Simulation summary

Q: What does MS2 give for TaInSe4 in No. 13 (-1% strain applied along the [100] axis)?
A: The calculated Eg is 0.00 eV.

Task: estimate the DFT (PBEsol) result for Zn2Ni3W in No. 123.
Answer: volume 12.0 Å³ per atom